First-principles data

gas-phase ion-pair formation e⁻ + HfCl(NMe2) → Hf(NMe2)⁺ + Cl⁻ + e⁻
functional: B2GP-PLYP-D3(BJ)//ωB97X-D3(BJ)
remark: not checked against measurements; the spin-orbit correction may lower a closed shell slightly too much
thermochemical threshold energy at 0 K: 7.59 eV

the gas-phase dissociative electron attachment e⁻ + MeOCH2CH2OMe → CH3OCH2CH2OCH2⁻ + H, parent molecule: 1,2-dimethoxyethane
functional: r2SCAN-D4//ωB97X-D3(BJ)
remark: not checked against measurements
thermochemical threshold energy at 0 K: 3.93 eV

gas-phase ion-pair formation e⁻ + SnMe2Br2 → SnMe2Br⁺ + Br⁻ + e⁻
functional: PBE0-D3(BJ)//ωB97X-D3(BJ)
remark: not checked against measurements
thermochemical threshold energy at 0 K: 7.09 eV

gas-phase ion-pair formation e⁻ + SiH2(OSiMe3) → SiH(OSiMe3)⁺ + H⁻ + e⁻
functional: B2GP-PLYP-D3(BJ)//ωB97X-D3(BJ)
remark: not checked against measurements
thermochemical threshold energy at 0 K: 9.76 eV

the gas-phase dissociative ionization e⁻ + MoO(Me-amd)2 → Mo(Me-amd)2⁺ + O + 2 e⁻, Me-amd: N,N'-dimethylacetamidinato
functional: B2GP-PLYP-D3(BJ)//ωB97X-D3(BJ)
remark: not checked against measurements
thermochemical threshold energy at 0 K: 12.61 eV

gas-phase dissociative ionization e⁻ + GaMe2(SiCl3) → GaMe2⁺ + SiCl3 + 2 e⁻
functional: B2GP-PLYP-D3(BJ)//ωB97X-D3(BJ)
remark: not checked against measurements
thermochemical threshold energy at 0 K: 9.02 eV

electron-impact fragmentation of NH2Br gas into the cation NH2⁺ and the atomic anion Br⁻
functional: CCSD(T)//ωB97X-D3(BJ)
remark: not checked against measurements
thermochemical threshold energy at 0 K: 9.97 eV

gas-phase dissociative ionization e⁻ + MoF5(SMe) → MoF5 + SMe⁺ + 2 e⁻
functional: ωB97M-V//ωB97X-D3(BJ)
remark: not checked against measurements
thermochemical threshold energy at 0 K: 10.27 eV